{"compound": "GaIn3Co2Fe", "space_group": "C2/m", "method": "HISS", "net magnetic moment μ [μB/atom]": 0.9}
{"compound": "dinickel boride", "space_group": "I4/mcm", "system": "+2.4% uniaxial strain along [001], other dimensions held", "method": "PET-OMAD-S (machine-learned potential)", "strain energy [meV/atom]": 5.541, "applied uniaxial stress (σ > 0 for tension) [GPa]": 8.441}
{"compound": "gallium orthovanadate", "space_group": "I-4", "method": "hybrid DFT (HSE06)", "calculated band gap Eg [eV]": 5.1}
{"compound": "GaAl3InCuS8", "space_group": "R3m", "method": "DFT (r2SCAN)", "density [g/cm^3]": 3.729, "average distance from each atom to its closest neighbor [angstrom]": 2.385, "lattice constant a [angstrom]": 7.166, "lattice parameter c [angstrom]": 17.59, "average S-site bond length (4 nearest neighbors) [angstrom]": 2.423}